DFT results

formula & symmetry & case & theory & result \\
\hline
zinc-blende ZnS & - & V_S-Na_Zn complex, charge -1, atom: Na with 3 S at 2.63 Å and 3 Zn at 3.15 to 3.16 Å, part of the defect & r²SCAN & ground-state q_Bader(Na) 0.82 e \\
magnesium oxide (MgO) & - & Na_Mg-B_Mg complex, charge 0, atom: Na with 6 O at 2.15 to 2.24 Å and 1 B at 2.44 Å, part of the defect & r²SCAN & ground-state q_Bader(Na) 0.82 e \\
WN & Pm-3m & Na migration by the interstitial mechanism & r²SCAN & Bader charge on Na at the saddle point 0.79 e; magnetic moment of Na at the transition state 0.01 Bohr magnetons; saddle-point relaxation volume 12.5 Å3; d_min(Na-N) at the TS 2.11 Å \\
IrAl & Pm-3m, #221 & Na diffusion via vacancies, Ir-site substitutional–vacancy pair, vacancy also on the Ir site & r²SCAN & Bader charge on Na at the saddle point 0.73 e; magnetic moment of Na at the transition state 0 Bohr magnetons; saddle-point relaxation volume 7.8 Å3; d_min(Na-Al) at the TS 2.64 Å; d_min(Na-Ir) at the TS 2.85 Å \\